{"formula": "non-crystalline In-Zn oxide of metal composition In:Zn = 1:2", "case": "12 O atoms (those within 4 Å of the defect) at an O vacancy (charge +2; the missing O was bonded to 2 In and 2 Zn; nearest metals In at 2.2 Å, Zn at 2.3 Å, Zn at 2.4 Å, In at 2.6 Å and Zn at 3.4 Å)", "xc": "DFT-r2SCAN", "remark": "not checked against measurements; a learned potential made the glass; includes a lasting rearrangement of the glass; without the cell's charged background, about 0.2 eV higher per unit of positive charge", "mean initial-state O 1s binding-energy shift (relative to the same atoms without the defect) [eV]": 0.41}
{"formula": "amorphous phase of In-Ga-Zn-O with 1:3:2 cation stoichiometry", "case": "Ga atom (bonded to 4 O; 3.38 Å from the defect) at interstitial H (charge +1; as a hydroxyl; nearest metals Ga at 2.4 Å, Zn at 2.5 Å, Ga at 2.9 Å, In at 3.0 Å and In at 3.0 Å)", "xc": "DFT-r2SCAN", "remark": "such values missed their lab check; a learned potential made the glass", "quadrupole coupling C_Q of ⁷¹Ga [MHz]": -12.7, "field-gradient asymmetry η": 0.80}
{"formula": "gas-phase reaction MgEt2 → MgHEt + C2H4", "xc": "CCSD(T)//PBE0-D3(BJ)", "remark": "not checked against measurements", "reaction enthalpy at 298 K [kJ/mol]": 93.0}
{"formula": "amorphous InGaZnO4 quenched at 270 K/ps", "case": "O atom (bonded to 1 In and 2 Ga at 1.90 to 2.08 Å), quenched, defect-free, sample ID 4", "xc": "HSE06 on r²SCAN geometries", "remark": "such values missed their lab check; a learned potential made the glass", "quadrupole coupling C_Q of ¹⁷O [MHz]": 5.29}
{"formula": "oxygen vacancy near the a-HfO2/a-Al2O3 interface", "case": "layer: amorphous HfO2, distance from interface 2: 3.0 Å, bonded atoms: 2 Hf", "xc": "DFT-HSE06", "remark": "one site in one model; shallow levels aren't counted; a lower structure may be missing", "stable charge with the Fermi level at the VBM of amorphous HfO2 [e]": 2, "stable charge with the Fermi level at the CBM of amorphous HfO2 [e]": 0.00}
{"formula": "Ge(001) surface with a 2×1 surface unit cell and Cl termination", "case": "neutral As atom on Ge's site, 1.28 nm² surface cell", "xc": "RPBE//r²SCAN+rVV10", "remark": "r2SCAN+rVV10 missed its lab check", "segregation energy from the ninth atomic layer to the top atomic layer (negative if favourable) [eV]": 0.25, "segregation energy from the ninth atomic layer to the second atomic layer (negative if favourable) [eV]": -0.27, "segregation energy from the ninth atomic layer to the third atomic layer (between the dimer rows) (negative if favourable) [eV]": -0.02, "segregation energy from the ninth atomic layer to the third atomic layer (under a dimer row) (negative if favourable) [eV]": -0.20, "segregation energy from the ninth atomic layer to the fourth atomic layer (between the dimer rows) (negative if favourable) [eV]": -0.12, "segregation energy from the ninth atomic layer to the fourth atomic layer (under a dimer row) (negative if favourable) [eV]": -0.14}
{"formula": "dissociation of adsorbed HI into adsorbed H and I on the Si-terminated (112) surface of tetragonal MoSi2 at an initial oxygen coverage of 14.5 atoms/nm²", "case": "surface cell area 1.24 nm²", "xc": "harmonic transition-state theory on RPBE//rev-vdW-DF2", "remark": "the layer has a lower arrangement that the search missed; the surface itself rearranges; may include a further rebuilding of the surface; any barrier to entering the layer is left out", "log10 of the reaction probability per collision from the gas (300 °C, if the layer doesn't block it)": -2.5}
{"formula": "Cl2 over W(110) half covered by a (2×1) O adlayer in threefold hollows", "case": "coverage 0.88 per nm², reacted: split into 2 × Cl (on W), 1 Cl-Cl bond opened", "xc": "vdW-DF2", "shortest bond from adsorbate Cl to surface W [Å]": 2.55}
{"formula": "InP", "case": "Nb on the In site, charge state 0, 2 unpaired spins", "xc": "DFT-r2SCAN", "displacement of Nb from the lattice site [Å]": 0.00}
{"formula": "gaseous GaCl2(SMe2)", "case": "name: dichloro(dimethyl sulfide)gallium", "xc": "ωB97M-V//ωB97X-D3(BJ)", "remark": "not checked against measurements", "adiabatic electron affinity [eV]": 2.58}
{"formula": "gas-phase dissociative electron attachment e⁻ + LaCl2(NHMe) → LaCl2⁻ + NHMe", "xc": "r²SCAN-D4//ωB97X-D3(BJ)", "remark": "not checked against measurements", "thermochemical threshold energy at 0 K [eV]": 2.50}
{"formula": "pair of neutral Pd and I atoms in vacuum", "case": "lowest electronic state found, head-on collision, vs. center-of-mass energy", "xc": "scalar-relativistic r²SCAN", "remark": "not checked against measurements", "distance of closest approach (at 1000 eV) [Å]": 0.721, "distance of closest approach (at 3000 eV) [Å]": 0.521}
{"formula": "silicon at the symmetric [1-10] tilt boundary Σ3 (112) of fcc copper", "case": "solute in place of Cu, solute density per area 1.6 nm⁻²", "xc": "LAK + Landauer transport", "remark": "the same calculation in r2SCAN missed its lab check on pure metals' clean boundaries; may not be converged", "specific resistance added to the clean boundary's [fΩ m²]": 0.092, "specific resistance [fΩ m²]": 0.201, "mean electron reflection probability [%]": 18.4, "Landauer conductance per area [×10¹⁵ S/m²]": 0.9175}
{"formula": "borophosphosilicate glass (BPSG) with 3 B and 2 P atoms per 14 Si atoms (Si28B6P4O75 cell)", "case": "reaction P=O + HF → P(F)-OH of one molecule with one P=O bond, at one 1.45 Å bond picked as typical, with the attacked P bonded to O at 1.45, O at 1.57, O at 1.57 and O at 1.58 Å, and the double bond's O to P at 1.45 Å, the 2nd of 2 such, with the molecule beside it, before it reacts", "xc": "r²SCAN+rVV10", "remark": "the glass is a bond-switching model", "distance from the attacked P to the double bond's O [Å]": 1.47, "distance from the attacked P to the molecule's F [Å]": 3.46, "distance from the molecule's F to the transferred H [Å]": 0.97, "distance from the double bond's O to the transferred H [Å]": 1.56}
{"formula": "pair of neutral As and Hg atoms in vacuum", "case": "lowest state found, referenced to the free atoms", "xc": "scalar-relativistic r²SCAN", "remark": "not checked against measurements", "interaction energy (1.4 Å apart) [eV]": 35.84, "interaction energy (1.5 Å apart) [eV]": 23.02, "interaction energy (1.6 Å apart) [eV]": 14.71, "interaction energy (1.8 Å apart) [eV]": 5.829, "interaction energy (2 Å apart) [eV]": 2.189, "interaction energy (2.2 Å apart) [eV]": 0.835}
{"formula": "HI adsorbed at the Ni-terminated (100) face of δ-Ni2Si, with axes b < a < c", "xc": "r²SCAN+rVV10//rev-vdW-DF2", "remark": "the same calculation in rev-vdW-DF2 missed its lab check", "adsorption energy (negative if bound) [eV]": -0.87}
{"formula": "RuO2", "sg": "P4_2/mnm", "case": "migration of the H interstitial, excluding tunneling effects, along an unspecified direction", "xc": "r²SCAN + harmonic transition-state theory", "remark": "not checked against measurements; run without spin, though r2SCAN would give the crystal moments", "ratio of deuterium's diffusivity to hydrogen's (100 °C)": 0.24, "ratio of deuterium's diffusivity to hydrogen's (400 °C)": 0.42, "ratio of deuterium's diffusivity to hydrogen's (800 °C)": 0.55}
{"formula": "the aqueous cleavage of the Si-O bond of SiH2(OH)-OSiH3 (a cluster model of hydrogen silsesquioxane) by HF with H3O⁺", "case": "3 further explicit waters, etchant at 1 mol/L, its parts already together, associative path", "xc": "DLPNO-CCSD(T)/CBS//B3LYP-D4 plus ωB97M-V/SMD solvation", "remark": "this method missed its lab check; in ωB97M-V/SMD it lies below a neighboring minimum, so is no barrier from that side", "Gibbs energy of the second transition state relative to the separated reactants (H transfer, 25 °C) [kJ/mol]": 44.9, "Gibbs energy of the third transition state relative to the separated reactants (H transfer, 25 °C) [kJ/mol]": 48.4, "Gibbs energy of the fourth transition state relative to the separated reactants (Si-O breaks, 25 °C) [kJ/mol]": 23.5}
{"formula": "CuCl2(001) surface", "case": "reaction Cu* + 2 Cl* + 2 PMe3(g) → Cu vacancy + CuCl2(PMe3)2(g) at a top Cu atom (originally bonded to 4 Cl), 1.67 nm² surface cell", "xc": "HSE06-D3(BJ)//r²SCAN+rVV10", "remark": "not checked against measurements; a lower magnetic state may exist; its electronic state is in doubt", "overall reaction energy per atom removed [eV]": 0.72}
{"formula": "amorphous phase of In-Ga-Zn-O with 1:3:6 cation stoichiometry", "case": "Ga atom (bonded to 4 O; 3.45 Å from the defect) at an O vacancy holding two H (charge 0; as two H on metals; the missing O was bonded to 1 Ga and 3 Zn; nearest metals Zn at 2.0 Å, Zn at 2.1 Å, Ga at 2.6 Å, Zn at 2.8 Å and Zn at 3.3 Å)", "xc": "HSE06 on r²SCAN geometries", "remark": "such values missed their lab check; a learned potential made the glass", "quadrupole coupling C_Q of ⁷¹Ga [MHz]": 23.7}
{"formula": "NbAs", "sg": "I41md", "case": "free-standing 0.69 nm thick (100) film, 4 atomic layers, with 2.4 H atoms/nm² adsorbed in an ordered layer on the top face", "xc": "RPBE on rescaled r²SCAN geometries", "remark": "this method missed its lab check on elements' work functions", "work function (mean of the top and bottom faces) [eV]": 4.34}
{"formula": "gas-phase dissociative electron attachment e⁻ + Nb(O)Me → NbO + CH3⁻", "xc": "CCSD(T)//ωB97X-D3(BJ)", "remark": "not checked against measurements; some of this molecule's thresholds have a large triples correction", "thermochemical threshold energy at 0 K [eV]": 2.49}
{"formula": "a-Si3N4 surface bearing 4.3 NH2 groups and 4.3 NH groups per nm²", "case": "reaction N-H* + MoO2Cl2 → N-MoO2Cl* + HCl at a full inhibitor layer of acetic acid (bound by AcOH + NH2* → C2H3O2* + NH3; 4.3 per nm²), less one molecule per cell,, cell footprint 1.16 nm², gas pressure set to 10 Pa", "xc": "transition-state theory on optB88-vdW//r²SCAN+rVV10", "remark": "not checked against measurements; its edge-sharing tetrahedra may be unusually reactive; one patch of a glass that a learned potential made; the slab has a lower form; with estimated vibrations", "Arrhenius activation energy of the reaction from the adsorbed state (400 °C) [eV]": 1.18, "log10 of the rate constant of the reaction from the adsorbed state in s⁻¹ (400 °C)": 4.4, "log10 of the reverse rate constant in s⁻¹ (400 °C)": 9.9, "Arrhenius activation energy of desorption of the gaseous product (400 °C) [eV]": 0.40, "log10 of the rate constant of desorption of the gaseous product in s⁻¹ (400 °C)": 12.4, "log10 of the reaction probability per collision (400 °C)": -3.7}
{"formula": "4H-SiC", "case": "Zn on the Si site, 4H polytype, charge -1, spin 1/2, on the hexagonal site of Si, about Cs symmetry, nucleus: C with 4 Si at 1.88 to 1.90 Å, 5.99 Å from the atom with the most spin, mean of 2 alike", "xc": "DD-PBE0 on HSE06 geometries", "isotropic ¹³C hyperfine coupling a [MHz]": 3.66, "axial ¹³C hyperfine coupling b (A∥ = a + 2b) [MHz]": 2.87, "net spin on the atom (in its Voronoi cell) [electrons]": 0.024}
{"formula": "O vacancy near the interface of Hf0.5Zr0.5O2/SiO2 on the (001) surface of Si", "case": "1.7 Å into the amorphous SiO2 from interface 3, the second interface of SiO2 with Hf0.5Zr0.5O2, at a site bonded to 2 Si", "xc": "DFT-r2SCAN", "remark": "one site in one model; shallow levels aren't counted", "stable charge across the gap of Si [e]": 0.00}
{"formula": "zinc replacing nickel at a Σ5 (310)[001] symmetrical tilt boundary in CsCl-structured NiAl", "case": "segregant areal density 1.29 nm^-2", "xc": "LAK + Landauer transport", "remark": "the same calculation in r2SCAN missed its lab check on pure metals' clean boundaries; may not be converged", "specific resistance added to the clean boundary's [fΩ m²]": 0.021, "specific resistance [fΩ m²]": 0.616, "mean electron reflection probability [%]": 38.1, "Landauer conductance per area [×10¹⁵ S/m²]": 0.6182}
{"formula": "Pca2₁ HfO2 with 3.12% Be on cation sites, compensated by vacancies on 1.56% of O sites", "case": "fully relaxed, single Hf31BeO63 SQS", "xc": "r²SCAN+rVV10", "mean static permittivity (at fixed strain)": 20.9, "static permittivity along the long axis a (at fixed strain)": 18.4, "static permittivity along b (at fixed strain)": 22.6, "static permittivity along the polar axis c (at fixed strain)": 21.7}
{"formula": "unimolecular decomposition of the free GeH3(SiH3) cation to H + GeH2(SiH3)⁺", "xc": "ωB97M-V//ωB97X-D3(BJ)", "remark": "not checked against measurements", "dissociation energy at 0 K [eV]": 1.43}
{"formula": "HfCl4 adsorbed on an amorphous Al2O3 surface carrying 7.2 F per nm²", "case": "not dissociated, surface concentration 0.90E14 cm-2", "xc": "RPBE-D3//r²SCAN+rVV10", "remark": "not checked against measurements; one small patch, and a learned potential made the glass; the surface is metastable, as it has a lower form; at best metastable, as a reacted form is lower in r2SCAN+rVV10", "adsorption energy (negative if bound) [eV]": -0.85}
{"formula": "MgO", "sg": "Fm-3m", "case": "knocked-on magnesium atom, struck atom bonded to 6 O, 61.6 eV transferred, single event, 184 atoms per cell, 0 K, initial momentum along [0.39 -0.47 -1], 32° off the direction to a bonded atom, O lying 1.8 Å downrange at a lateral offset of 1.1 Å", "xc": "r²SCAN molecular dynamics", "kinetic energy of the struck atom (at 386.31 fs) [eV]": 0.07, "kinetic energy of the struck atom (at 576.9 fs) [eV]": 0.07}
{"formula": "AlN", "case": "Al-site vacancy, charge -1, spin 1, about Cs symmetry, nucleus: N with 3 Al at 1.87 to 1.89 Å, with the most spin, mean of 2 alike", "xc": "DFT-HSE06", "isotropic ¹⁴N hyperfine coupling a [MHz]": 14.6, "axial ¹⁴N hyperfine coupling b (A∥ = a + 2b) [MHz]": 17.9, "quadrupole coupling eQVzz/h of ¹⁴N [MHz]": 5.15, "field-gradient asymmetry η": 0.02, "net spin on the atom (in its Voronoi cell) [electrons]": 0.780, "net s spin on the atom (in its PAW sphere) [electrons]": 0.021}
{"formula": "α-CaF2", "case": "Ca-site vacancy, most stable geometry for each charge state", "xc": "DFT-HSE06", "remark": "not checked against measurements", "isotropic principal value of the elastic dipole (positive if it expands the crystal) (charge -2, Fermi level at the valence band top) [eV]": 9.7}